DFT results

α-cristobalite SiO$_{2}$(101) surface with 4.9 single silanol groups per nm², band of the O-H stretch of hydrogen-bonded OH bonded to Si (one mode per cell) at the reacting site before the step Hf-O-H* + Hf(NMe2)4 → Hf-O-Hf(NMe2)3* + HNMe2 (earlier: HfCl4 binds at O-H and loses Cl as HCl, then H2O replaces the grafted group's Cl with OH, releasing HCl (three times)), 1.6 nm² cell / DFT-PBEsol / bond length averaged over the stretching bonds: 1.002 Å
β-Si$_{3}$N$_{4}$(0001) with 6.0 OH/nm² and 6.0 NH/nm², band of the antisymmetric Hf-Cl stretch of Cl bonded to Hf (2 modes per cell) at the reacting site after the step O-H* + HfCl4 → O-HfCl3* + HCl, 1.5 nm² cell / HSE06-D3(BJ) (remark: the product may have lower forms) / bond length averaged over the stretching bonds: 2.308 Å
OH-terminated amorphous InGaZnO$_{4}$ (6.9 OH nm⁻²), band of the Ga-O stretch of O bonded to Al, Ga and In (mixed with the symmetric In-O stretch of O bonded to Al, Ga and In; one mode per cell) at the reacting site after the step O-H* + O-AlMe2* → (O)2AlMe* + CH4 (earlier: AlMe3 monomer binds at O-H and loses Me as CH4), 1.2 nm² cell / DFT-PBEsol (remark: one small patch, and a learned potential made the glass; another conformer than in r2SCAN+rVV10; the product may have lower forms) / bond length averaged over the stretching bonds: 1.899 Å
clean (001) surface of Si$_{0.25}$Ge$_{0.75}$, 2×1-reconstructed, band of the Si-H stretch of SiH bonded to two Ge and Si (one mode per cell) at the reacting site after the step AsH3(g) → AsH2* + H* (at the two atoms of one dimer (bare Si and bare Si)), 2.5 nm² cell / DFT-PBEsol (remark: the product may have lower forms) / bond length averaged over the stretching bonds: 1.507 Å
hydroxyl-terminated monoclinic HfO$_{2}$($\bar{1}$11) with 2.3 terminal and 2.3 bridged OH per nm², band of the antisymmetric C-H stretch of CH3 bonded to C (3 modes per cell) at the reacting site after the step O-H* + AlEt3 → O-AlEt2* + C2H6, 1.3 nm² cell / DFT-PBEsol (remark: the product may have lower forms) / bond length averaged over the stretching bonds: 1.106 Å
hydroxylated (0001) surface of α-Al$_{2}$O$_{3}$ at a bridging OH coverage of 15.3 nm⁻², band of the symmetric C-H stretch of CH3 bonded to Al (5 modes per cell) at the reacting site after the step O-SiMe3* + Al2Me6 → O-Al2Me5* + SiMe4 (earlier: SiMe3(NMe2) binds at O-H and loses NMe2 as HNMe2), 1.4 nm² cell / rev-vdW-DF2 (remark: the product may have lower forms) / bond length averaged over the stretching bonds: 1.106 Å
clean Rh(111), band of the symmetric Rh-Ti stretch of Ti bonded to two Cl and four Rh (mixed with the symmetric Ti-Cl stretch of Cl bonded to Rh and Ti; one mode per cell) at the reacting site after the step TiCl3* → TiCl2* + Cl* (earlier: TiCl4 dissociates at its bond to Cl), 1.0 nm² cell / DFT-PBEsol (remark: the product may have lower forms) / bond length averaged over the stretching bonds: 2.334 Å
bare Ir(111), band of the antisymmetric N-C stretch of CH3 bonded to N (mixed with the rock of CH3 bonded to N; the 2nd highest in wavenumber of 3 such; one mode per cell) at the reacting site after the step Ti(NMe2)4 → Ti(NMe2)3* + NMe2*, 1.0 nm² cell / rev-vdW-DF2 (remark: the product may have lower forms) / bond length averaged over the stretching bonds: 1.473 Å
Ru(0001) covered by a quarter monolayer of hcp-hollow O in a (2×2) structure, band of the antisymmetric C-H stretch of CH3 bonded to N (mixed with the C-H stretch of CH3 bonded to N; the 3rd highest in wavenumber of 3 such; 2 modes per cell) at the reacting site after the step Hf(NMe2)4 → Hf(NMe2)3* + NMe2*, 1.0 nm² cell / DFT-PBEsol (remark: the product may have lower forms) / bond length averaged over the stretching bonds: 1.114 Å
(2×1)-reconstructed Ge(100) surface with each dimer capped by one OH and one H and all OH on the same side of the row, band of the O-H stretch of weakly hydrogen-bonded OH bonded to Ge and Hf (one mode per cell) at the reacting site after the step O-H* + HfCl4 → O-HfCl3* + HCl, 1.3 nm² cell / DFT-PBEsol (remark: the product may have lower forms) / bond length averaged over the stretching bonds: 0.987 Å
dimerized Si(100) slab (2×1 reconstruction, one terminal H per dimer atom), band of the B-H stretch of BH bonded to B and Si (one mode per cell) at the reacting site after the step Si-H* + B2H6 → Si-B2H5* + H2, 1.2 nm² cell / r2SCAN+rVV10 (remark: the product may have lower forms) / bond length averaged over the stretching bonds: 1.192 Å / longitudinal Cartesian force constant between the bonded atoms: 22.0 eV/Å²
Si$_{0.5}$Ge$_{0.5}$(100) with OH on the Si atom and H on the Ge atom of every dimer, alternating sides along the row, band of the O-H stretch of hydrogen-bonded OH bonded to Si (2 modes per cell) at the reacting site after the step O-H* + MoO2Cl2 → O-MoO2Cl* + HCl, 1.2 nm² cell / r2SCAN+rVV10 (remark: one random arrangement of the alloy; the product may have lower forms) / bond length averaged over the stretching bonds: 0.968 Å / longitudinal Cartesian force constant between the bonded atoms: 47.1 eV/Å² / d$_{HB}$(H···O): 2.12 Å